1,3-dimethylimidazol-2-ylidene adsorbed on Ru(0001), with a full layer of H in fcc hollows, non-dissociative adsorption, θ = 0.99 nm⁻² by r²SCAN+rVV10 (remark: at best metastable, as a reacted form is lower in r2SCAN+rVV10) → net QTAIM charge of the adsorbate 0.24 e, adsorbate-induced work-function shift, Δφ -1.84 eV